Simulation summary

Ca2HfPSb3Zr [Pm] by LAK (remark: doubtful: it includes the strain energy of another functional's geometry) -> mixing energy relative to Ca2HfZrSb4 and Ca2HfZrP4 in the P2/m structure 41.05 meV per atom